Simulation summary

## am-InGaZnO4, O atom (bonded to 2 Ga and 2 Zn; to 1 Ga and 3 Zn without the defect; 2.36 Å from the defect) at interstitial H (charge -1; as H on metal; nearest metals Ga at 1.7 Å, Zn at 1.7 Å, Zn at 2.8 Å, Ga at 3.1 Å and Zn at 3.2 Å)
LAK on r2SCAN geometries results
remark: such values missed their lab check; a learned potential made the glass; usually not the lowest form at this charge
NQCC C_Q for ¹⁷O: -1.86 MHz